At the PBEsol on HSE06 geometries level, a substitutional Tc dopant in diamond cubic Si (charge 0, spin 1/2, about D2d symmetry, nucleus: Si with 4 Si at 2.35 to 2.36 Å, 3.87 Å from the atom with the most spin, mean of 8 alike) (remark: another electronic state than HSE06's; not a gapped ground state in this method; the isotropic part lacks core polarization) shows a ²⁹Si isotropic hyperfine coupling constant of -0.14 MHz and an anisotropic HF interaction constant b for ²⁹Si (defined by A∥ = a + 2b) of 0.20 MHz.